Calculated properties

Calculations on a phosphorus vacancy in luzonite-type InGa3P4 with r2SCAN with HSE06 band edges yield a zero-phonon line for electron capture in charge state +1 of 1.04 eV, a lattice relaxation energy for electron capture by the +1 charge state of 0.43 eV, a ⟨ħω⟩ (e⁻ capture, initial q = +1) of 15 meV, a lower limit on the Huang–Rhys factor for electron capture by a center of charge +1 of 28.2, a classical barrier for nonradiative electron capture in the +1 charge state of 0.21 eV and a peak emission energy E_em for electron capture at charge +1 (if radiative) of 0.61 eV.